When the V_{Cu}⁰ defect (next to 4 Ag, 6 Cu and 2 Ti) in Ti₃AgCu₄ [Pmm2, orthorhombic] (32-atom cell, from the pure elements) is calculated with rev-vdW-DF2 (remark: doubtful: it includes the strain energy of another functional's geometry), the energy of formation is 0.98 eV. We ran DFT-PBEsol on a neutral Ti vacancy in TiVO4 [Pmc21] (24-atom cell, from the pure elements) and found that its energy of formation is 8.26 eV. When a neutral V vacancy in V3Mo5 [Im-3m] (32-atom cell, Mo-rich) is calculated with DFT-PBEsol, the energy of formation is 3.60 eV. We ran DFT (LDA) on the V_{Mg}⁰ defect in MgZn₂Te₃ [Cmc2₁, orthorhombic] (24-atom cell, from the pure elements) (remark: doubtful: it includes the strain energy of another functional's geometry) and found that its energy of formation is 3.46 eV. We ran DFT-PBEsol on the V_{H}⁰ defect in Cs₃H₂F [P-3m1, trigonal] (24-atom cell, from the pure elements) and found that its energy of formation is 0.90 eV. When a neutral Mn vacancy in Ba2MnS3 [Pnma] (48-atom cell, from the pure elements) is calculated with DFT-PBEsol (remark: not the ground state), the energy of formation is 1.67 eV. When the V_{Bi}⁰ defect in BaCaBiBr [R-3m, rhombohedral] (32-atom cell, from the pure elements) is calculated with DFT-r2SCAN, the energy of formation is 4.07 eV. When the V_{W}⁰ defect (site 1 of 2) in TaNbW₂S₈ [P3m1, trigonal] (36-atom cell, from the pure elements) is calculated with r²SCAN+rVV10, the energy of formation is 5.71 eV. When the Vac_{Ru}⁰ defect (4-fold site) in V₂Ru₃ [I4/mmm, tetragonal] (25-atom cell, V-rich) is calculated with optB88-vdW (remark: doubtful: it includes the strain energy of another functional's geometry), the energy of formation is 0.80 eV. We ran WC on a neutral Ba vacancy (11-fold site) in Ba2SiS4 [Ama2] (28-atom cell, from the pure elements) (remark: doubtful: it includes the strain energy of another functional's geometry) and found that its energy of formation is 7.78 eV. We ran AM05 on the V_{P}⁰ defect (site 3 of 7) in In₄Ga₄P₇As [P1, triclinic] (32-atom cell, from the pure elements) (remark: doubtful: it includes the strain energy of another functional's geometry) and found that its energy of formation is 1.93 eV. We ran DFT-HSE06 on the V_{La}⁰ defect (4-fold site) in La₃SnO₂ [I4/mmm, tetragonal] (30-atom cell, from the pure elements) (remark: doubtful: it includes the strain energy of another functional's geometry) and found that its energy of formation is -0.20 eV. We ran SevenNet-0 (machine-learned potential) on the V_{Y}⁰ defect (site 2 of 3) in Y₇Rh₃ [P6₃mc, hexagonal] (40-atom cell, Y-rich) and found that its energy of formation is 1.96 eV. When the V_{C}⁰ defect (site 1 of 2) in GeSi₁₁C₂ [Cm, monoclinic] (28-atom cell, from the pure elements) is calculated with DFT-HSE06 (remark: doubtful: it includes the strain energy of another functional's geometry), the energy of formation is 1.06 eV. We ran DFT-HSE06 on a neutral Hf vacancy (site 6 of 7) in Hf7TaC6N2 [Cm] (48-atom cell, from the pure elements) (remark: doubtful: it includes the strain energy of another functional's geometry) and found that its energy of formation is 8.39 eV. When the Ge_{Pt}⁰ defect (next to 3 Ge, 5 Pt and 2 Si) in Pt₆Ge₃Si [C2/m, monoclinic] (30-atom cell, from the pure elements) is calculated with optB88-vdW (remark: doubtful: it includes the strain energy of another functional's geometry), the energy of formation is 1.79 eV.